Computed values

| compound | space group | case | theory | electron work function [eV] |
|---|---|---|---|---|
| Ti4C2SbP | P-6m2 | (11-20)-oriented surface, slab thickness = 4.8 Å | GGA-PBEsol | 4.14 |